First-principles data

When FePtNi2 (space group #47) is calculated with SevenNet-l3i5 (machine-learned potential), the shear modulus (Hill average) is 61.32 GPa, the Young's modulus (Hill average) is 166.6 GPa, the Poisson's ratio (Hill average) is 0.358, the longitudinal speed of sound in a polycrystal is 4.734 km/s, the transverse speed of sound in a polycrystal is 2.226 km/s and the elastic Debye temperature is 322.6 K.